Simulation summary

Calculations on one He atom in glassy WO3 (one amorphous cell, at the diffusion path's bottleneck, nearest atom 3.65 Å from its center in the gas-free matrix, minimum penetrant–matrix distance He–O 3.64 Å) with r2SCAN on r2SCAN+rVV10 geometries (remark: not checked against measurements; a learned potential made the glass; its cells are open ones, with large voids; counted from a lower form of the glass; the top is approximate, as no saddle converged) yield an overall diffusion barrier along the optimal minimum-energy path (MEP) through the glass, referenced to the lowest-energy site of 0.00 eV. With PBE0-D3(BJ) on r2SCAN+rVV10 geometries, we obtain for one Xe atom in amorphous SiBCN (hydrogen content 8 at.%, cell composition Si28B24N54C8H10) (one amorphous cell, at the diffusion path's bottleneck, nearest atom 1.73 Å from its center in the gas-free matrix, minimum penetrant–matrix distance Xe–H 2.35 Å) (remark: not checked against measurements; the glass is a bond-switching model; bonds of the glass change; what the saddle joins is unconfirmed; a structure isn't fully relaxed; the barrier is only a lower bound for its path; one of the path's saddles is unconfirmed, so the barrier may be too low; counted from a lower form of the glass) an overall diffusion barrier along the optimal minimum-energy path (MEP) through the glass, referenced to the lowest-energy site of 5.41 eV.